r2SCAN+rVV10 run on (10-10) LaCl3, top La atom (originally bonded to 8 Cl) carrying 1 Me2amd (the surface has 1 Cl fewer; Me2amd = N,N'-dimethylacetamidinate), 1.96 nm² cell finished: La Bader charge = 2.13 e, total net charge on the ligands (Bader) = -0.59 e, outward displacement of the La atom = 0.16 Å, length of the shortest bond between La and a surface atom = 2.94 Å, no. of La-surface bonds left = 7
r2SCAN run on Si2CN4 (Aea2), La-on-Si substitution (La_Si) (remark: this charge state isn't settled) finished: net atomic charge of La from Bader analysis, defect charge state +3 = 2.12 e, net atomic charge of La from Bader analysis, defect charge state -1 = 2.08 e, net atomic charge of La from Bader analysis, defect charge state -3 = 2.00 e